According to r2SCAN+rVV10, SrTh$_{13}$RuS$_{13}$ in R3 has a magnetic moment per atom of 0.00 μ_B/atom. At the DFT-LDA level, La$_{2}$Pt$_{6}$Si in R-3m shows a magnetic moment per atom of 0.00 μ_B/atom. At the DFT (r2SCAN) level, HfZr2CTe in Cmcm shows a magnetic moment per atom of 0.00 μ_B/atom. At the r2SCANh level, ZnUZr$_{22}$O$_{24}$N$_{16}$ in Pm shows a magnetic moment per atom of 0.00 μ_B/atom. According to DFT (r2SCAN), LaCoGe$_{3}$ in I4mm has a magnetic moment per atom of 0.00 μ_B/atom. At the r2SCAN+U level, Ba$_{3}$Fe$_{2}$Ta$_{6}$O$_{21}$ in C2/c shows a magnetic moment per atom of 0.00 μ_B/atom. According to DFT (r2SCAN), InAl3Sb4 in P3m1 has a magnetic moment per atom of 0.00 μ_B/atom. According to DFT (r2SCAN), Sc$_{4}$InSe$_{6}$ in Cmcm has a magnetic moment per atom of 0.00 μ_B/atom. According to DFT (r2SCAN), La$_{12}$AlGe$_{8}$Si$_{3}$ in Amm2 has a magnetic moment per atom of 0.00 μ_B/atom. According to DFT (r2SCAN), Ti$_{3}$Pd$_{2}$AuBN$_{2}$ in P3m1 has a magnetic moment per atom of 0.00 μ_B/atom. At the DFT (r2SCAN) level, KLiTlGaF$_{6}$ in F-43m shows a magnetic moment per atom of 0.00 μ_B/atom. According to DFT (r2SCAN), ScTc4As2 in P42/mnm has a magnetic moment per atom of 0.00 μ_B/atom. According to r2SCAN+rVV10, KNiVS$_{4}$ in P4$_{2}$/mnm has a magnetic moment per atom of 0.00 μ_B/atom. At the hybrid DFT (HSE06) level, Pb$_{3}$HfO$_{8}$ in P2 shows a magnetic moment per atom of 0.00 μ_B/atom. At the r2SCANh level, Cu$_{8}$Cd$_{15}$In$_{8}$BPS$_{31}$ in P1 shows a magnetic moment per atom of 0.00 μ_B/atom. According to r2SCAN+rVV10, Ra$_{4}$BaO$_{5}$ in R-3m has a magnetic moment per atom of 0.00 μ_B/atom. According to DFT (r2SCAN), ThV$_{2}$Si$_{2}$N in P4/mmm has a magnetic moment per atom of 0.00 μ_B/atom. According to DFT (r2SCAN), Y2Mg11Si in P4/nmm (remark: the magnetic order is undecided) has a magnetic moment per atom of 0.03 μ_B/atom. According to DFT (r2SCAN), 6H-Ba$_{3}$CeIr$_{2}$O$_{9}$ has a magnetic moment per atom of 0.00 μ_B/atom. According to DFT (r2SCAN), ScGaS$_{3}$ in Pnma has a magnetic moment per atom of 0.00 μ_B/atom. At the r2SCAN+U level, La$_{3}$Bi$_{5}$O$_{12}$ in I-43m shows a magnetic moment per atom of 0.00 μ_B/atom. According to HSEsol, NaCu$_{15}$Zn$_{8}$Sn$_{8}$OTe$_{7}$Se$_{24}$ in P1 has a magnetic moment per atom of 0.00 μ_B/atom. At the hybrid DFT (HSE06) level, BaGeSi5N8 in Cm shows a magnetic moment per atom of 0.00 μ_B/atom. According to r2SCAN+rVV10, La$_{3}$BiS$_{3}$ in P2$_{1}$3 has a magnetic moment per atom of 0.00 μ_B/atom.